First-principles data

| formula | space group | case | functional | result |
|---|---|---|---|---|
| CoCeC₂(010) | Cc, #9 | 13.0 Å thick film | r2SCAN+rVV10 | work function Φ 3.08 eV |
| MnZnGa2 | P4/mmm | Hg substituting for Zn, 1 in 8 | WC | mean density of states in a window of roughly ±0.4 eV centred on E_F 0.318 states/eV per atom; net μ_spin per cell 0.000 μB; largest on-site spin moment 3.260 μB |